Computed values

La2CI [P63/mmc]; phonons alone in PBEsol, at 300 K; electronic mean free path ℓ at T = 300 K: 5.3 nm
Zr3Re3SiP2 [P-62m]; phonons alone in PBEsol, at 300 K; electronic mean free path ℓ at T = 300 K: 7.2 nm
Heusler LuNi2Sn [Fm-3m]; phonons alone in r²SCAN, at 300 K; electronic mean free path ℓ at T = 300 K: 3.3 nm
La2NF [R-3m]; phonons alone in PBEsol, at 300 K; electronic mean free path ℓ at T = 300 K: 8.4 nm
Na3HgTl [R3m]; phonons alone in PBEsol, at 300 K; electronic mean free path ℓ at T = 300 K: 6.0 nm
ZrSnTe [P4/nmm]; phonons alone in PBEsol, at 300 K; electronic mean free path ℓ at T = 300 K: 15.7 nm
RbC3 [P-3m1]; phonons alone in PBEsol, at 300 K; electronic mean free path ℓ at T = 300 K: 14.4 nm
LaGaSi [I41md]; phonons alone in PBEsol, at 300 K; electronic mean free path ℓ at T = 300 K: 10.7 nm
LaCo2B2 [I4/mmm]; phonons alone in PBEsol, at 300 K; electronic mean free path ℓ at T = 300 K: 7.4 nm
TiIn [P4/mmm]; phonons alone in PBEsol, at 300 K; electronic mean free path ℓ at T = 300 K: 7.4 nm
Y2GaI2 [P-3m1]; phonons alone in PBEsol, at 300 K; electronic mean free path ℓ at T = 300 K: 5.0 nm
Pd5AgP [P4/mmm]; phonons alone in PBEsol, at 300 K; electronic mean free path ℓ at T = 300 K: 13.8 nm
LiYSb2 [P4/nmm]; phonons alone in PBEsol, at 300 K; electronic mean free path ℓ at T = 300 K: 10.5 nm
Ba2Al2GeSi [Imm2]; phonons alone in PBEsol, at 300 K; electronic mean free path ℓ at T = 300 K: 2.3 nm
TaC [R-3m]; phonons alone in PBEsol, at 300 K; electronic mean free path ℓ at T = 300 K: 3.4 nm
Nb2BeBP [P-6m2]; phonons alone in PBEsol, at 300 K; electronic mean free path ℓ at T = 300 K: 13.7 nm
Li2Ag3 [R-3m]; phonons alone in r²SCAN, at 300 K; electronic mean free path ℓ at T = 300 K: 18.8 nm
LiMgIrAl [F-43m]; phonons alone in PBEsol, at 300 K; electronic mean free path ℓ at T = 300 K: 17.2 nm
cupric sulfide [Cm]; phonons alone in PBEsol, at 300 K; electronic mean free path ℓ at T = 300 K: 8.5 nm
CrB-type VB [Cmcm]; phonons alone in PBEsol, at 300 K; electronic mean free path ℓ at T = 300 K: 15.4 nm
MgPdAg2 [P4/mmm]; phonons alone in PBEsol, at 300 K; electronic mean free path ℓ at T = 300 K: 41.6 nm
SrNiN [P42/mmc]; phonons alone in PBEsol, at 300 K; electronic mean free path ℓ at T = 300 K: 33.2 nm
InThTe [P4/nmm]; phonons alone in PBEsol, at 300 K; electronic mean free path ℓ at T = 300 K: 8.8 nm
La2AlSi2 [Immm]; phonons alone in PBEsol, at 300 K; electronic mean free path ℓ at T = 300 K: 3.5 nm